Calculated properties

Q: What does GGA-PBEsol give for potassium lanthanum titanium oxide (KLaTi₂O₆) in No. 38 (remark: doubtful)?
A: The hole mass (harmonic mean over directions) is 1.185 m_e.

Task: estimate the r²SCAN result for Rb₂ZnGeSe₄ in No. 132 (remark: doubtful).
Answer: hole mass (harmonic mean over directions) 0.913 m_e

Task: estimate the HSE result for In₂Si₂O₇ in No. 12 (under biaxial strain of -4.5% in the (010) plane) (remark: doubtful).
Answer: hole mass (harmonic mean over directions) 2.275 m_e

Task: estimate the r²SCAN result for MgGa₂GeO₆ in No. 146.
Answer: hole mass (harmonic mean over directions) 1.731 m_e and median energy of the optical transitions 11.11 eV